First-principles data

| Crystal | Symmetry | Functional | Result |
|---|---|---|---|
| Mg₂PuIrO₈ | Cmmm | DFT (r2SCAN) | largest on-site spin moment (sphere-integrated) 1.31 μB |
| Mg3PdAu2Ga3 | P-62m | DFT (r2SCAN) | mean atomic volume 17 Å^3/atom |